Computed values

CAM-B3LYP predicts that NaIn2SbTe2 (I-4m2, #119) has a calculated band gap of 3.24 eV.

HSE gives ZrVNi2Ge4 (P4mm, #99) a calculated band gap of 0.00 eV.

HSE gives LuHf2NbO8 (I-4, #82) a cell volume per atom of 11.4 Å³ per atom.

GGA-PBEsol gives MgPd5 (Cmmm) (+2.4% biaxial strain in the (001) plane, other dimensions held) a min. optical phonon freq. at Γ (imag. as negative) of 112.6 cm⁻¹.

r²SCAN gives CdZn6Se7 (R3m) a CBM effective mass of 0.12 m_e.

HSE gives TiCrN (P4/nmm, #129) an average DOS within approximately ±0.2 eV of the Fermi level of 0.384 states/eV per atom, a VRH shear modulus G of 165.1 GPa, a Hill-averaged Young's modulus of 417.0 GPa, a C11 of 538.7 GPa, a C12 of 121.2 GPa and a C13 of 221.2 GPa.

SevenNet-0 (machine-learned potential) predicts that LaFeGe3 (I4mm) (-2.25% biaxial strain in the (001) plane, other dimensions held) has a strain energy of 12.07 meV atom⁻¹ and an average in-plane stress (tensile positive) of -4.670 GPa.

GGA-PBEsol predicts that Zr2CAs (R3m, #160) (keeping the Ti2CAs lattice) has a bulk resistivity at room temperature of 19.0 micro-ohm cm.

SevenNet-l3i5 (machine-learned potential) gives GaScGe2O7 (C2, #5) a min. optical phonon freq. at Γ (imag. as negative) of 54.01 cm⁻¹.

optB88-vdW gives Cs2RbK3At6 (Cm, #8) a harmonic average of the effective mass of holes over crystal directions of 0.906 m_e and a formation energy referenced to the P-3m1 phases of CsK2At3 and CsRb2At3 of 1.089 meV atom⁻¹.

r²SCAN predicts that NbCoNiAl (F-43m, #216) (at 3 GPa) has a net spin moment of 0.41 μB/atom.

HLE17 gives ordered AlP0.5Sb0.5 (Pmc21, #26) (+1% (001) biaxial strain, out-of-plane dimension fixed) a calculated lowest direct bandgap of 1.531 eV.